First-principles data

PET-OMat-S (machine-learned potential) run on half-Heusler HfNiPb (remark: without LO-TO splitting) finished: highest-frequency Γ mode without LO–TO splitting = 204 1/cm
r2SCAN run on Zr3Al (space group Pm-3n) finished: Poisson's ratio (Voigt–Reuss–Hill average) = 0.284, polycrystalline longitudinal elastic wave velocity vl = 5.364 km s⁻¹, isotropic aggregate VS = 2.946 km s⁻¹, Debye temperature from elastic constants = 352.8 K